Computed values

Q: What does SOGGA give for a neutral Mg<sub>Pd</sub> center (site 1 of 5) in tetragonal Mg-Sc-Pd compound MgSc<sub>3</sub>Pd<sub>12</sub> (P4/mmm) (32-atom cell, μ<sub>i</sub> = μ<sub>i</sub>(pure element)) (remark: doubtful: it includes the strain energy of another functional's geometry)?
A: The formation energy is 0.01 eV.

Task: estimate the r2SCAN+rVV10 result for a neutral V<sub>Ti</sub> center (14-fold site) in orthorhombic Ti-Co compound Ti<sub>3</sub>Co (Cmcm) (in the cobalt-rich limit, using a cell of 24 atoms).
Answer: formation energy 2.64 eV

Task: estimate the LDA result for the (1 1 0) cubic HfSeTe surface (F-43m) (11.0-Å-thick slab) (remark: doubtful: it includes the strain energy of another functional's geometry).
Answer: surface formation energy 0.50 J/m2

Task: estimate the GAM result for the (1 0 0) orthorhombic Cd<sub>5</sub>S<sub>2</sub>Te<sub>3</sub> surface (Imm2) (8.8-Å-thick slab).
Answer: electron affinity (EA) 3.89 eV

Task: estimate the r2SCAN+D3(BJ) result for a P<sub>Te</sub> center in skippenite (Bi<sub>2</sub>Se<sub>2</sub>Te) (1 in every 7 substituted).
Answer: lattice constant a 4.211 Å, lattice parameter c 29.50 Å, mean dopant-site bond length (CN = 6) 2.994 Å and atomic volume change ΔΩ/Ω<sub>0</sub> -2.645 %

Task: estimate the GGA-PBEsol result for a Ga<sub>Cd</sub> center (site 3 of 8) in trigonal Cd<sub>4</sub>SSe<sub>3</sub> (P3m1) (1 in every 24 substituted).
Answer: computed highest occupied to lowest unoccupied eigenvalue gap 0.000 eV

Task: estimate the PBEsol+DMFT result for the (1 0 0) surface plane of monoclinic Ca<sub>2</sub>CuF<sub>8</sub> (calcium copper fluoride) (C2/m) (4.4-Å-thick slab).
Answer: long-time d-shell moment in the paramagnet (maximum over sites) 0.915 μB and maximum equal-time d-shell moment 1.290 μB

Task: estimate the MACE-MPA-0 (machine-learned potential) result for an As<sub>Pb</sub> center in rock-salt lead(II) sulfide (1 in every 16 substituted).
Answer: ΔE<sub>sub</sub> 1.34 eV

Q: What does HSE give for the (10-10) surface plane of trigonal KFeMo<sub>2</sub>O<sub>8</sub> (potassium iron molybdenum oxide) (P-3m1) (14.8-Å-thick slab) (remark: doubtful: two programs disagree under PBEsol)?
A: The largest local spin magnetic moment μ<sub>spin</sub> is 4.215 μB.

Q: What does mBEEF give for the (11-20) rhombohedral Ni-Cu-Al compound NiCuAl<sub>3</sub> surface (R3m) (6.9-Å-thick slab) (remark: doubtful: it includes the strain energy of another functional's geometry)?
A: The surface formation energy is 1.40 J/m2.

Q: What does HSE give for a neutral V<sub>Cs</sub> center in rhombohedral CsTlO<sub>2</sub> (cesium thallium oxide) (R-3m) (28-atom cell, μ<sub>i</sub> = μ<sub>i</sub>(pure element)) (remark: doubtful: it includes the strain energy of another functional's geometry)?
A: The formation energy is 2.84 eV.

Task: estimate the HSE result for the (0 1 0) monoclinic PdPtTeSe<sub>3</sub> surface (Pc) (12.0-Å-thick slab) (remark: doubtful: it includes the strain energy of another functional's geometry).
Answer: surface formation energy 0.68 J/m2

Task: estimate the r²SCAN result for orthorhombic NiMg<sub>2</sub>S<sub>2</sub>O<sub>2</sub> (Cmmm).
Answer: ΔE<sub>f</sub> -1.44 eV per atom

Task: estimate the HSE result for a Pd<sub>Au</sub> center in B11 AuTi (P4/nmm) (1 in every 16 substituted).
Answer: density of electronic states g(E) within roughly 0.4 eV on either side of the Fermi level 0.398 states/eV per atom

Task: estimate the GGA-PBEsol result for PdCuAg5Au (Fmm2) (remark: doubtful: it relaxed to a cell whose proportions differ from the given one's by over 8%).
Answer: density of electronic states g(E) within roughly 0.4 eV on either side of the Fermi level 0.316 states/eV per atom and E<sub>mix</sub> (ref. PdCuAu<sub>6</sub> and PdCuAg<sub>6</sub>, both I4/mmm) -13.69 meV/atom

Q: What does r²SCAN give for a La<sub>Y</sub> center (10-fold site) in monoclinic Y<sub>2</sub>NiGe<sub>6</sub> (yttrium nickel germanide) (Pm) (1 in every 8 substituted)?
A: The ΔE<sub>sub</sub> is 0.07 eV.

Q: What does r²SCAN give for a neutral V<sub>Sn</sub> center in tetragonal HfSnO<sub>4</sub> (hafnium tin oxide) (I-4m2) (30-atom cell, μ<sub>i</sub> = μ<sub>i</sub>(pure element))?
A: The formation energy is 12.24 eV.

Q: What does r2SCAN+SOC give for the (10-10) surface of Mg3PtAl3Ge2 (P-62m) (11.7 Å film)?
A: The surface formation energy is 0.94 J/m2.

Q: What does r2SCAN+D3(BJ) give for a neutral V<sub>F</sub> center (site 2 of 2) in monoclinic InRhF<sub>6</sub> (indium rhodium fluoride) (C2/m) (supercell size: 32 atoms)?
A: The average nearest-neighbor outward relaxation at the defect site is 0.181 Å and the largest displacement of a host atom is 0.475 Å.

Task: estimate the r²SCAN result for an Au<sub>Si</sub> center (site 2 of 5) in 15R-silicon carbide (R3m) (1 in every 20 substituted).
Answer: computed largest gap near E<sub>F</sub> 0.584 eV and computed highest occupied to lowest unoccupied eigenvalue gap 0.000 eV
In experiments on undoped SiC (15R, R3m), the band gap is 3.05 eV (indirect, exciton gap).

Q: What does r²SCAN give for Br substituting for Se (next to 2 Cd and 2 Zn) in Cd2ZnSe3 (Imm2) (1 in 15)?
A: The ΔE<sub>sub</sub> is 0.99 eV.

Q: What does PET-OMat-S (machine-learned potential) give for monoclinic InAgMgSeS<sub>2</sub> (Cm)?
A: The isotropic aggregate V<sub>S</sub> is 1.895 km s⁻¹ and the θ<sub>D</sub> from the mean sound velocity is 215.1 K.

Q: What does r²SCAN give for the (100) surface of Tl2PtCl5Br (I4mm) (13.8 Å film)?
A: The surface formation energy is 0.11 J/m2.

Q: What does HSE give for a Pd<sub>Ge</sub> center in thortveitite-type scandium pyrogermanate (1 in every 6 substituted)?
A: The computed largest gap near E<sub>F</sub> is 2.115 eV and the computed highest occupied to lowest unoccupied eigenvalue gap is 2.115 eV.